Computed values

crystal & symmetry & case & method & volume [Å³ per atom] \\
\hline
Cu$_{2}$SSe & P3m1, trigonal & under biaxial strain of -2.25% in the (0001) plane & PW91 & 18.2 \\
Ti$_{2}$NiCu & P2$_{1}$/m, monoclinic & - & PET-OMat-S (machine-learned potential) & 13.9 \\
Hf2ZrO6 & P-3m1 & - & DFT (PBE) & 11.0 \\
WMoS$_{4}$ & C2/m, monoclinic & 1.5 GPa & GFN1-xTB (tight binding) & 16.9 \\
SrNi$_{2}$Ge$_{2}$ & I4/mmm, tetragonal & 9 GPa & DFT (PBE) & 16.5 \\
Ag$_{2}$CuSn & P$\bar{6}$m2, hexagonal & 4 GPa & DFT (PBE) & 17.8 \\
ScInN$_{2}$ & R$\bar{3}$m, rhombohedral & under biaxial strain of -2.4% in the (0001) plane & PET-OMat-S (machine-learned potential) & 11.9 \\
pyrochlore yttrium hafnate & - & under biaxial strain of -3% in the (001) plane & DFT (PBEsol) & 12.2 \\
In$_{2}$AlTe$_{2}$S$_{2}$ & P3m1, trigonal & 1.5 GPa & PBE+D3(BJ) & 26.5 \\
LaHgGa & P$\bar{6}$m2, hexagonal & - & DFT (PBEsol) & 24.3 \\
SnGeSi$_{2}$O$_{8}$ & C2, monoclinic & under biaxial strain of +2% in the (010) plane & MACE-MPA-0 (machine-learned potential) & 17.3 \\
TiHfSi$_{4}$ & F222, orthorhombic & - & DFT (PBE) & 15.3 \\